{"compound": "SnPb3O8", "space_group": "Immm", "method": "HSE06+D3(BJ)", "remark": "doubtful: it includes the strain energy of another functional's geometry", "alloy formation enthalpy from the P42/mnm parent compounds PbO2 and SnO2 [meV atom⁻¹]": 12.35}